DFT results

compound & system & functional & remark & result \\
\hline
amorphous InGaZnO_x (In/Ga/Zn molar ratio 2/1/1) & In atom (bonded to 6 O at 2.14 to 2.28 Å), sample 8, generated by quenching, no defect introduced & HSE06 on r2SCAN geometries & such values missed their lab check, which had only other elements; a learned potential made the glass & ¹¹⁵In C_Q -147 MHz \\
amorphous InGaZnO_x (In/Ga/Zn molar ratio 5/1/3) & In atom (bonded to 5 O; 3.99 Å from the defect) (the lower in coupling of 2 such) at an O vacancy holding two H (charge 0; as two H on metals; the missing O was bonded to 2 In and 2 Zn; nearest metals In at 2.1 Å, Zn at 2.3 Å, In at 2.4 Å, Zn at 2.6 Å and Zn at 3.7 Å) & LAK on r2SCAN geometries & such values missed their lab check, which had only other elements; a learned potential made the glass & ¹¹⁵In C_Q -158 MHz \\
a-InGaO (In:Ga = 2:1) & In atom (bonded to 6 O; 3.49 Å from the defect) at interstitial H (charge -1; as a hydroxyl; nearest metals Ga at 2.3 Å, In at 2.4 Å, In at 2.5 Å, In at 2.7 Å and In at 2.8 Å) & LAK on r2SCAN geometries & such values missed their lab check, which had only other elements; a learned potential made the glass; it may ionize in a larger cell; metals trap two of the electrons, and in HSE06 such forms are almost never as stable as charge +1 & ¹¹⁵In C_Q -203 MHz \\
amorphous In-Zn oxide (In:Zn = 2:1) & In atom (bonded to 5 O at 2.05 to 2.23 Å), defect-free, quenched sample 3 & HSE06 on r2SCAN geometries & such values missed their lab check, which had only other elements; a learned potential made the glass & ¹¹⁵In C_Q -237 MHz \\
amorphous In-Zn oxide (In:Zn = 5:1) & In atom (bonded to 6 O; 3.61 Å from the defect) at interstitial H (charge -1; as H on metal; nearest metals Zn at 1.8 Å, In at 2.0 Å, In at 3.3 Å, In at 3.3 Å and In at 3.4 Å) & HSE06 on r2SCAN geometries & such values missed their lab check, which had only other elements; a learned potential made the glass; usually not the lowest form at this charge & ¹¹⁵In C_Q -201 MHz \\
amorphous In-Ga-Zn oxide (In:Ga:Zn = 2:1:3) & In atom (bonded to 5 O; 3.34 Å from the defect) at interstitial H (charge -1; as H on metal; nearest metals Zn at 1.7 Å, Ga at 1.8 Å, In at 2.6 Å, Ga at 3.0 Å and Zn at 3.0 Å) & DFT-r2SCAN & such values missed their lab check, which had only other elements; a learned potential made the glass; usually not the lowest form at this charge & ¹¹⁵In C_Q 221 MHz; η$_{Q}$ 0.72 \\
a-InGaO (In:Ga = 1:2) & In atom (bonded to 6 O; 2.82 Å from the defect) at interstitial H (charge +1; as a hydroxyl; nearest metals Ga at 2.4 Å, In at 2.8 Å, Ga at 2.8 Å, In at 3.0 Å and Ga at 3.1 Å) & DFT-r2SCAN & such values missed their lab check, which had only other elements; a learned potential made the glass & ¹¹⁵In C_Q 190 MHz; η$_{Q}$ 0.81 \\
amorphous InGaZnO_x (In/Ga/Zn molar ratio 3/2/1) & In atom (with a share of the trapped electrons; neighbours O at 2.11, 2.12 and 2.17 Å; nearest metal In at 2.90 Å; 3.02 Å from the defect) at interstitial H (charge -1; as a hydroxyl; nearest metals Ga at 2.4 Å, In at 2.5 Å, In at 2.8 Å, In at 3.0 Å and In at 3.6 Å) & HSE06 on r2SCAN geometries & such values missed their lab check, which had only other elements; a learned potential made the glass; it may ionize in a larger cell; metals trap two of the electrons, and in HSE06 such forms are almost never as stable as charge +1 & ¹¹⁵In C_Q 140 MHz; η$_{Q}$ 0.64 \\
amorphous InGaZnO_x (In/Ga/Zn molar ratio 3/1/1) & In atom (bonded to 6 O; 3.76 Å from the defect) (the lower in coupling of 2 such) at an O vacancy holding two H (charge 0; as two H on metals; the missing O was bonded to 4 In; nearest metals In at 2.1 Å, In at 2.2 Å, In at 2.4 Å, In at 2.6 Å and In at 3.8 Å) & DFT-r2SCAN & such values missed their lab check, which had only other elements; a learned potential made the glass; the structure isn't a minimum in HSE06 & ¹¹⁵In C_Q -249 MHz; η$_{Q}$ 0.88 \\
amorphous In-Ga oxide (In:Ga = 3:1) & In atom (bonded to 6 O at 2.07 to 2.37 Å), defect-free, quenched sample 7 & HSE06 on r2SCAN geometries & such values missed their lab check, which had only other elements; a learned potential made the glass & ¹¹⁵In C_Q -207 MHz \\
a-In$_{2}$O$_{3}$ & In atom (bonded to 6 O; 3.75 Å from the defect) at interstitial H (charge -1; as H on metal; nearest metals In at 1.9 Å, In at 2.7 Å, In at 2.9 Å, In at 3.1 Å and In at 3.2 Å) & LAK on r2SCAN geometries & such values missed their lab check, which had only other elements; a learned potential made the glass; usually not the lowest form at this charge & ¹¹⁵In C_Q 125 MHz \\
a-InZnO (In:Zn = 1:3) & In atom (bonded to 5 O; 2.95 Å from the defect) at an O vacancy holding two H (charge +2; as one H on metal and a hydroxyl; the missing O was bonded to 3 In and 1 Zn; nearest metals Zn at 1.7 Å, In at 2.0 Å, In at 2.6 Å, In at 3.0 Å and In at 3.6 Å) & LAK on r2SCAN geometries & such values missed their lab check, which had only other elements; a learned potential made the glass & ¹¹⁵In C_Q -278 MHz \\
a-InGaO (In:Ga = 1:1) & In atom (with a share of the trapped electrons; neighbours O at 2.03, 2.11 and 2.27 Å; nearest metal In at 2.73 Å; 4.74 Å from the defect) at interstitial H (charge -1; as a hydroxyl; nearest metals Ga at 2.4 Å, Ga at 2.6 Å, Ga at 2.6 Å, In at 2.7 Å and In at 3.4 Å) & DFT-r2SCAN & such values missed their lab check, which had only other elements; a learned potential made the glass; metals trap two of the electrons, and in HSE06 such forms are almost never as stable as charge +1 & ¹¹⁵In C_Q 327 MHz; η$_{Q}$ 0.62 \\
a-InGaZnO$_{4}$ & In atom (neighbours O at 2.05, 2.06, 2.07 and 2.13 Å; nearest metal Ga at 3.17 Å; 2.19 Å from the defect) at an O vacancy (charge +2; the missing O was bonded to 3 In; nearest metals In at 2.1 Å, In at 2.2 Å, In at 2.4 Å, Ga at 3.2 Å and In at 3.3 Å) & LAK on r2SCAN geometries & such values missed their lab check, which had only other elements; a learned potential made the glass & ¹¹⁵In C_Q -154 MHz; η$_{Q}$ 0.68 \\
amorphous InGaZnO_x (In/Ga/Zn molar ratio 10/1/1) & In atom (with a share of the trapped electrons; neighbours O at 2.17, 2.19, 2.20 and 2.39 Å; nearest metal In at 2.97 Å; 1.95 Å from the defect) at an O vacancy with one H 3.6 Å away (charge -1; as H on metal; the missing O was bonded to 3 In and 1 Zn; the metals nearest to the vacant site are In at 1.7 Å, In at 2.0 Å, In at 2.3 Å, In at 3.5 Å and In at 3.9 Å) & HSE06 on r2SCAN geometries & such values missed their lab check, which had only other elements; a learned potential made the glass; it may ionize in a larger cell; metals trap two of the electrons, and in HSE06 such forms are almost never as stable as charge +1 & ¹¹⁵In C_Q -253 MHz; η$_{Q}$ 0.73 \\
a-InZnO (In:Zn = 1:5) & In atom (bonded to 5 O; to 6 O without the defect; 2.64 Å from the defect) at an O vacancy holding one H (charge +1; as H on metal; the missing O was bonded to 1 In and 3 Zn; nearest metals Zn at 2.0 Å, Zn at 2.2 Å, In at 2.6 Å, Zn at 2.7 Å and Zn at 3.2 Å) & LAK on r2SCAN geometries & such values missed their lab check, which had only other elements; a learned potential made the glass & ¹¹⁵In C_Q 281 MHz \\
amorphous In-Ga-Zn oxide (In:Ga:Zn = 4:1:1) & In atom (bonded to 5 O; 3.91 Å from the defect) at an O vacancy (charge 0; the missing O was bonded to 3 In and 1 Zn; nearest metals In at 1.9 Å, In at 2.2 Å, Zn at 2.5 Å, In at 2.6 Å and Ga at 3.2 Å) & LAK on r2SCAN geometries & such values missed their lab check, which had only other elements; a learned potential made the glass & ¹¹⁵In C_Q 169 MHz \\
amorphous InGaZnO_x (In/Ga/Zn molar ratio 2/1/2) & In atom (bonded to 5 O; to 4 O without the defect; 3.21 Å from the defect) at an O vacancy (charge +2; the missing O was bonded to 3 In and 1 Zn; nearest metals Zn at 2.0 Å, In at 2.2 Å, In at 2.6 Å, Zn at 2.8 Å and In at 3.2 Å) & DFT-r2SCAN & such values missed their lab check, which had only other elements; a learned potential made the glass & ¹¹⁵In C_Q -202 MHz; η$_{Q}$ 0.83 \\
amorphous InGaZnO_x (In/Ga/Zn molar ratio 3/1/2) & In atom (bonded to 5 O; 3.07 Å from the defect) at an O vacancy holding one H (charge -1; as H on metal; the missing O was bonded to 1 In and 3 Zn; nearest metals Zn at 1.7 Å, Zn at 1.9 Å, In at 2.0 Å, Zn at 2.1 Å and Zn at 3.3 Å) & HSE06 on r2SCAN geometries & such values missed their lab check, which had only other elements; a learned potential made the glass; it may ionize in a larger cell; metals trap two of the electrons, and in HSE06 such forms are almost never as stable as charge +1 & ¹¹⁵In C_Q 159 MHz \\
a-InGaO (In:Ga = 1:5) & In atom (bonded to 5 O and 1 H; to 5 O without the defect; 1.99 Å from the defect) at an O vacancy holding two H (charge 0; as two H on metals; the missing O was bonded to 1 In and 2 Ga; nearest metals Ga at 2.0 Å, In at 2.0 Å, Ga at 2.4 Å, Ga at 3.0 Å and Ga at 3.2 Å) & LAK on r2SCAN geometries & such values missed their lab check, which had only other elements; a learned potential made the glass & ¹¹⁵In C_Q 181 MHz \\
a-InZnO (In:Zn = 1:1) & In atom (bonded to 6 O; 3.75 Å from the defect) at an O vacancy holding one H (charge +1; as H on metal; the missing O was bonded to 2 In and 2 Zn; nearest metals Zn at 1.9 Å, In at 2.1 Å, Zn at 2.6 Å, In at 3.0 Å and In at 3.6 Å) & LAK on r2SCAN geometries & such values missed their lab check, which had only other elements; a learned potential made the glass & ¹¹⁵In C_Q 148 MHz \\
amorphous InGaZnO_x (In/Ga/Zn molar ratio 1/4/1) & In atom (bonded to 6 O at 2.10 to 2.50 Å), sample 8, generated by quenching, no defect introduced & HSE06 on r2SCAN geometries & such values missed their lab check, which had only other elements; a learned potential made the glass & ¹¹⁵In C_Q -198 MHz \\
amorphous In-Ga-Zn oxide (In:Ga:Zn = 1:3:6) & In atom (bonded to 5 O; 2.87 Å from the defect) at an O vacancy holding two H (charge 0; as two H on metals; the missing O was bonded to 3 In and 1 Zn; nearest metals Zn at 2.3 Å, In at 2.3 Å, In at 2.4 Å, In at 2.5 Å and In at 3.0 Å) & HSE06 on r2SCAN geometries & such values missed their lab check, which had only other elements; a learned potential made the glass & ¹¹⁵In C_Q 149 MHz \\